Calculated properties

PBEsol gives WO3 [Pm-3m] (+1.5% shear strain between [110] and [001]) an energy relative to the unstrained cell of 0.542 meV/atom and a shear stress of 1.050 GPa.

r2SCAN+SOC predicts that Ba5Mg [P4/mmm, #123] has a volume of 58.9 Å³/atom.

LDA (VWN) gives Zr4SiN5 [R-3m, #166] (remark: doubtful) a density of states within about 0.2 eV of the Fermi level of 0.371 states/eV per atom.

PBEsol predicts that Gd2S3-type Y2O3 [Pnma] (+0.8% biaxial strain in the (001) plane) has an energy relative to the unstrained cell of 1.448 meV/atom and a mean in-plane stress, positive in tension of 2.366 GPa.

SCAN+rVV10 gives CrB-type VB [Cmcm] (-2.25% uniaxial strain along [100], other dimensions held) a calculated band gap of 0.00 eV. Measurements on unstrained VB (Cmcm) find a band gap of 0 eV (metallic, no gap).

HSE06 predicts that V2Re2S3Te5 [P3m1] (on the lattice of Mo2Re2S3Te5) has a density of states within about 0.4 eV of the Fermi level of 0.298 states/eV per atom and a spin polarisation near the Fermi level of 38.32 %.

MVS predicts that Ga6PAs5 [C2, #5] (+1% uniaxial strain along [100]) has a hole mass (harmonic mean over directions) of 0.225 m_e.

PBEsol predicts that Sr2PtAuAl12 [I4/mmm, #139] has a bulk modulus of 78 GPa.

PET-OMat-S (machine-learned potential) gives SrCu2SiTe4 [I222, #23] a lowest optical phonon at the zone centre (negative if imaginary) of -43.30 cm⁻¹.

OFR2 gives Co3Ni [R-3m] (+3% biaxial strain in the (0001) plane, other dimensions held) a density of states within about 0.2 eV of the Fermi level of 1.106 states/eV per atom, a mean Fermi velocity of 2.953 10⁵ m/s, a spin polarisation near the Fermi level of -73.12 % and a largest spin moment on one atom of 1.749 μB.

r²SCAN predicts that FeMnO3 [P21/m, #11] has a net moment of 1.40 μB/atom.

BEEF-vdW predicts that RuW3Ni2Cu2Al8 [Fmmm] has a volume of 14.0 Å³/atom.